DFT results

* MnAlSi(110) in I4mm, non-spin-polarized: DFT (r2SCAN) γ_surf 2.15 J/m²
* Li₂CaSiS₄ in I4̄2m: hybrid DFT (HSE06) enthalpy of formation -1.46 eV atom⁻¹
* LaMgZnTaO6 in P42/n: DFT (r2SCAN) net magnetization 0.00 Bohr magnetons per atom
* KBe₆IBr₁₂ in R3̄: r2SCAN+rVV10 enthalpy of formation -1.12 eV atom⁻¹
* Hf₆Pt₈C₃(0001) in P3̄: DFT (r2SCAN) WF 4.72 eV
* Al2PI3 in I-42d: hybrid DFT (HSE06) calculated minimum direct band gap 2.85 eV
* HfSi2N4 in R-3m, neutral N vacancy, N-rich: DFT (r2SCAN) formation energy 4.22 eV
* Cu3Fe3Ga2Te8 in P-4: DFT (r2SCAN) (remark: the magnetic order is undecided) net magnetization 0.00 Bohr magnetons per atom
* Na2BiTaO6 in P21/c: hybrid DFT (HSE06) calculated band-gap energy 2.84 eV
* ordered PdTe₁.₅S₀.₅(0001) in P6₃mc: r2SCAN+rVV10 γ_surf 0.29 J/m²
* PrPd₃Be₂ in P6/mmm: DFT (r2SCAN) compression modulus 134 GPa
* Zn₄InAl₅S₁₂ in P1: hybrid DFT (HSE06) calculated band-gap energy 4.02 eV
* Mo₃Ge₆H in C2, non-spin-polarized: DFT (r2SCAN) volume per atom 14.1 Å^3/atom
* Ta8SbSe in Pmma: DFT (r2SCAN) elongation of the equilibrium crystal shape 1.01, flatness of the equilibrium crystal habit 21.95, proportion of the equilibrium particle surface occupied by the dominant facet type 92 %, Wulff crystal sphericity 0.28
* ordered Ga₀.₅Al₀.₅As in P4₁2₁2: r2SCAN+rVV10 compression modulus 64 GPa
* Mn₆SnO₈ in Fm3̄m: DFT (r2SCAN) shear modulus μ 57 GPa, Young's modulus E 150 GPa
* LuHfN₂ in R3̄m: DFT (PBEsol) volume per atom 12.1 Å^3/atom
* MnFe₆Si(110) in Pm3̄: DFT (r2SCAN) γ_surf 2.21 J/m²
* AgAl(AsO₄)F in C2/c: r2SCAN+rVV10 compression modulus 126 GPa
* Ca₅V₃O₁₃ in P3̄: r2SCAN+U compression modulus 61 GPa
* Zr₄ON₃(100) in Pm3̄m, slab: large: RPBE RPBE ΔE_ads(*H) -0.28 eV
* CuMgO₂ in Cmme: r2SCAN+U+rVV10 ρ 5.32 g cm⁻³, E_hull (compound itself excluded from the hull) 24 meV per atom
* ZnSc₄Hf(AsO₄)₆ in Cm: DFT (r2SCAN) enthalpy of formation -2.28 eV atom⁻¹
* InMoF6 in R-3: hybrid DFT (HSE06) (remark: the magnetic order is undecided) maximum local magnetic moment 1.75 μ_B, μ_0M_s 0.00 T